First-principles data

Compound, Symmetry, Method, Result
Li₂Pb₃PaS₆, C2/m, r2SCAN meta-GGA, n(S 3p) per atom summed over filled states 4.7; band center ε_3p − E_VBM of occupied S states -3.58 eV
KCa2NpO6, R3, r2SCAN meta-GGA, n(K 3p) per atom summed over filled states 6.0; band center ε_3p − E_VBM of occupied K states -11.34 eV; n(Np 6d) per atom summed over filled states 1.8; band center ε_6d − E_VBM of occupied Np states -2.98 eV; n(Np 5f) per atom summed over filled states 3.5; band center ε_5f − E_VBM of occupied Np states -1.75 eV
K₂B₄O₅(OH)₄·H₂O, P1̄, r2SCAN meta-GGA, n(O 2p) per atom summed over filled states 5.0; band center ε_2p − E_VBM of occupied O states -2.87 eV
C₂H₂F₃NO, P2₁2₁2₁, r²SCAN+rVV10, n(C 2p) per atom summed over filled states 1.6; band center ε_2p − E_VBM of occupied C states -6.73 eV; n(H 1s) per atom summed over filled states 0.6; band center ε_1s − E_VBM of occupied H states -6.32 eV; n(O 2p) per atom summed over filled states 4.6; band center ε_2p − E_VBM of occupied O states -2.59 eV
Ti4RhPt3, Pm, r2SCAN meta-GGA, n(Ti 3d) per atom summed over filled states 2.8; normalized first moment of the occupied Ti 3d projected density of states about EF -2.34 eV; n(Rh 4d) per atom summed over filled states 8.3; normalized first moment of the occupied Rh 4d projected density of states about EF -3.13 eV; n(Pt 5d) per atom summed over filled states 8.9; normalized first moment of the occupied Pt 5d projected density of states about EF -4.31 eV
Pt₉CuGa₂, P4/mmm, r2SCAN meta-GGA, n(Pt 5d) per atom summed over filled states 8.9; normalized first moment of the occupied Pt 5d projected density of states about EF -3.46 eV; n(Cu 3d) per atom summed over filled states 9.7; normalized first moment of the occupied Cu 3d projected density of states about EF -2.21 eV; n(Ga 4s) per atom summed over filled states 1.2; normalized first moment of the occupied Ga 4s projected density of states about EF -7.12 eV
Sr₃Ag₆Sb₅, Pmmn, r²SCAN+rVV10, n(Ag 4d) per atom summed over filled states 9.8; normalized first moment of the occupied Ag 4d projected density of states about EF -4.99 eV; n(Sb 5s) per atom summed over filled states 1.8; normalized first moment of the occupied Sb 5s projected density of states about EF -9.39 eV; n(Sb 5p) per atom summed over filled states 4.2; normalized first moment of the occupied Sb 5p projected density of states about EF -2.56 eV
DyNiGa₄, Cmcm, r2SCAN meta-GGA, n(Dy 5d) per atom summed over filled states 2.3; normalized first moment of the occupied Dy 5d projected density of states about EF -2.97 eV; n(Ni 3d) per atom summed over filled states 8.9; normalized first moment of the occupied Ni 3d projected density of states about EF -2.44 eV; n(Ga 4s) per atom summed over filled states 1.1; normalized first moment of the occupied Ga 4s projected density of states about EF -6.67 eV
ErPt, Pnma, r2SCAN meta-GGA, n(Er 5d) per atom summed over filled states 2.0; normalized first moment of the occupied Er 5d projected density of states about EF -2.92 eV; n(Pt 5d) per atom summed over filled states 9.0; normalized first moment of the occupied Pt 5d projected density of states about EF -3.53 eV
K4La3PuTe8, R-3m, r²SCAN+rVV10, n(Pu 5f) per atom summed over filled states 5.3; band center ε_5f − E_VBM of occupied Pu states -0.65 eV; n(Te 5s) per atom summed over filled states 1.7; band center ε_5s − E_VBM of occupied Te states -10.02 eV; n(Te 5p) per atom summed over filled states 4.8; band center ε_5p − E_VBM of occupied Te states -1.62 eV
CuHTe, P1̄, r²SCAN+rVV10, n(Te 5p) per atom summed over filled states 4.4; normalized first moment of the occupied Te 5p projected density of states about EF -3.24 eV
C₄H₁₄GaN, Pnma, r²SCAN+rVV10, n(N 2p) per atom summed over filled states 4.0; band center ε_2p − E_VBM of occupied N states -4.85 eV; n(H 1s) per atom summed over filled states 0.8; band center ε_1s − E_VBM of occupied H states -3.58 eV; n(Ga 4s) per atom summed over filled states 0.9; band center ε_4s − E_VBM of occupied Ga states -4.90 eV
C6H4Cl2CuN2, P21/c, r²SCAN+rVV10, n(Cu 3d) per atom summed over filled states 9.3; band center ε_3d − E_VBM of occupied Cu states -2.15 eV; n(C 2p) per atom summed over filled states 2.6; band center ε_2p − E_VBM of occupied C states -5.30 eV; n(N 2p) per atom summed over filled states 3.3; band center ε_2p − E_VBM of occupied N states -3.99 eV
IrInGe, P4/nmm, r2SCAN meta-GGA, n(Ge 4s) per atom summed over filled states 1.4; normalized first moment of the occupied Ge 4s projected density of states about EF -9.26 eV; n(Ge 4p) per atom summed over filled states 2.5; normalized first moment of the occupied Ge 4p projected density of states about EF -4.12 eV
Fr₄CdNi₃F₁₂, R3̄m, r²SCAN+U, n(Cd 4d) per atom summed over filled states 10; band center ε_4d − E_VBM of occupied Cd states -5.88 eV; n(Ni 3d) per atom summed over filled states 8.2; band center ε_3d − E_VBM of occupied Ni states -1.66 eV; n(F 2p) per atom summed over filled states 5.8; band center ε_2p − E_VBM of occupied F states -2.34 eV
Mn₅Al, C2/m, r2SCAN meta-GGA, n(Mn 3d) per atom summed over filled states 5.6; normalized first moment of the occupied Mn 3d projected density of states about EF -3.45 eV; n(Al 3p) per atom summed over filled states 3.1; normalized first moment of the occupied Al 3p projected density of states about EF -3.46 eV